{"formula": "Ti2TaMo4", "sg": "R-3m", "xc": "DFT (PBEsol)", "ρ [g/cm^3]": 10.02, "electronic density of states at the Fermi level N(EF) [per eV per atom]": 1.01}
{"formula": "ZrCl4", "sg": "Imma", "xc": "r2SCAN+D4", "ρ [g/cm^3]": 2.81, "energy relative to competing phases [meV per atom]": 77, "experimental value": "ZrCl4 (P2/c): density = 2.8 g/cm³ (298 K)"}
{"formula": "Ti2PtAl", "sg": "Pmmn", "xc": "r2SCAN meta-GGA", "ρ [g/cm^3]": 8.37, "energy relative to competing phases [meV per atom]": 30, "cohesive energy [eV per atom]": 5.43}
{"formula": "ScAlSn", "sg": "Cmcm", "xc": "r2SCAN meta-GGA", "ρ [g/cm^3]": 5.08, "cohesive energy [eV per atom]": 4.04, "electronic density of states at the Fermi level N(EF) [per eV per atom]": 0.508}
{"formula": "CaTaN2", "sg": "R-3m", "xc": "r2SCAN meta-GGA", "ρ [g/cm^3]": 8.59, "energy relative to competing phases [meV per atom]": 20, "electronic density of states at the Fermi level N(EF) [per eV per atom]": 0.31}
{"formula": "Rb2CdCr2O8·2H2O", "sg": "P-1", "xc": "r2SCAN+rVV10", "ρ [g/cm^3]": 3.60, "energy relative to competing phases [meV per atom]": -16, "cohesive energy [eV per atom]": 4.25}
{"formula": "hexagonal niobium disilicide", "xc": "r2SCAN+rVV10", "ρ [g/cm^3]": 5.69, "energy relative to competing phases [meV per atom]": -144, "cohesive energy [eV per atom]": 6.03, "electronic density of states at the Fermi level N(EF) [per eV per atom]": 0.34, "experimental value": "density = 5.7 g/cm³ (hexagonal, 298 K)"}
{"formula": "LaB2C6", "sg": "P6/mmm", "xc": "r2SCAN meta-GGA", "ρ [g/cm^3]": 3.54, "cohesive energy [eV per atom]": 7.14, "electronic density of states at the Fermi level N(EF) [per eV per atom]": 0.20}